Computed values

When alpha-pentatantalum trisilicide (space group I4/mcm) (at 300 K) is calculated with r2SCAN, the frequency at 50% cumulative lattice thermal conductivity is 90 cm^-1 and the frequency at 90% cumulative lattice thermal conductivity is 138 cm^-1.
When BaCa2MgSi2O8 (space group P-3) (at 600 K) is calculated with r2SCAN, the frequency at 50% cumulative lattice thermal conductivity is 89 cm^-1 and the frequency at 90% cumulative lattice thermal conductivity is 406 cm^-1.